| Crystal | System | Functional | Remark | Result |
|---|---|---|---|---|
| bare CoSi2(111), ending in a Si-Co-Si trilayer | surface Co atom (bonded to 7 Si, and to O of the adsorbate; 0.6 Å below the adsorbate-free surface's top heavy atom) beside reacted H2O2 (split into OH (on Si) and OH (on Co and Si)), coverage 0.91 per nm² | r2SCAN ΔSCF on r2SCAN+rVV10 geometries | its lab check passed, but had no case like this; its calibration, in a metal, may not carry over; other products may be lower | binding energy of the Co 2p3/2 photoemission line (zero at the Fermi level, calibrated using one measured line) 778.24 eV |
| adsorbate-free Co(0001) | surface Co atom (bonded to 2 H and 9 Co; 0.1 Å above the adsorbate-free surface's top heavy atom) beside reacted CoCp2 (split into C10H8Co (on Co) and 2 × H (on Co)), at a coverage of 1.19/nm² | RPBE ΔSCF on r2SCAN+rVV10 geometries | its lab check passed, but had no case like this; its calibration, in a metal, may not carry over; other products may be lower; about the mean of a spin-split line | binding energy of the Co 2p3/2 photoemission line (zero at the Fermi level, calibrated using one measured line) 778.17 eV |
| adsorbate-free Ir(111) | Co atom (in C6H5CoO; bonded to 6 C, and to 3 Ir of the surface) of the adsorbed product of the step CoCp(CO)2 → Co(C5H5)(CO)* + CO*, at a coverage of 0.98/nm² | RPBE ΔSCF on r2SCAN+rVV10 geometries | its lab check passed, but had no case like this; its calibration, in a metal, may not carry over; the product may have lower forms; less sure for a transition metal in a compound | binding energy of the Co 2p3/2 photoemission line (zero at the Fermi level, calibrated using one measured line) 778.69 eV |
| bare NiSi(010), in the setting Pnma, whose b is the shortest axis | Co atom (bonded to 3 C and N, and to Si and Ni of the surface) of intact adsorbed Co(CO)3(NO), coverage 0.89 per nm² | RPBE ΔSCF on r2SCAN+rVV10 geometries | its lab check passed, but had no case like this; the thin slab distorts; the surface is metastable, as it has a lower form; partly dissociated, with a bond stretched by over 18%; its calibration, in a metal, may not carry over; a bond of the surface opens; less sure for a transition metal in a compound | binding energy of the Co 2p3/2 photoemission line (zero at the Fermi level, calibrated using one measured line) 779.72 eV |
| amorphous SiO2 with 4.1 OH groups/nm² | Co atom (in a molecule with no bond to the surface; bonded to 5 C and Co; one of 2 alike) of intact adsorbed dicobalt hexacarbonyl tert-butylacetylene, at a coverage of 0.69/nm² | PBEsol ΔSCF on r2SCAN+rVV10 geometries | its lab check passed, but had no case like this; one small patch, and a learned potential made the glass; the surface is metastable, as it has a lower form; its calibration, in a metal, may not carry over; less sure for a transition metal in a compound | Co 2p3/2 XPS binding energy referred to the vacuum level of the surface before adsorption and calibrated to a single measured peak 786.15 eV |
| Ru(0001) surface with a 1/4 ML p(2×2) oxygen adlayer in hcp hollow sites | Co atom (bonded to 7 C, and to 2 Ru of the surface) of intact adsorbed CoCp(CO)2, at a coverage of 0.99/nm² | r2SCAN ΔSCF on r2SCAN+rVV10 geometries | its lab check passed, but had no case like this; its calibration, in a metal, may not carry over; less sure for a transition metal in a compound | binding energy of the Co 2p3/2 photoemission line (zero at the Fermi level, calibrated using one measured line) 779.18 eV |
| clean Si(100)-p(2×2) surface with asymmetric dimers | Co atom (bonded to 6 C, and to Si of the surface) of intact adsorbed CoCp(CO)2, at a coverage of 0.85/nm² | HSE06 ΔSCF on r2SCAN+rVV10 geometries | its lab check passed, but had no case like this; partly dissociated, with a bond stretched by over 18%; its calibration, in a metal, may not carry over; less sure, as electrons probably drifted into a level that the hole pulls down; less sure for a transition metal in a compound | Co 2p3/2 XPS binding energy referred to the vacuum level of the surface before adsorption and calibrated to a single measured peak 786.23 eV |
| bare NiAl (110) substrate | Co atom (bonded to 7 C, and to Al of the surface) of intact adsorbed CoCp(CO)2, at a coverage of 1.08/nm² | PBEsol ΔSCF on r2SCAN+rVV10 geometries | its lab check passed, but had no case like this; its calibration, in a metal, may not carry over; less sure for a transition metal in a compound | binding energy of the Co 2p3/2 photoemission line (zero at the Fermi level, calibrated using one measured line) 779.09 eV |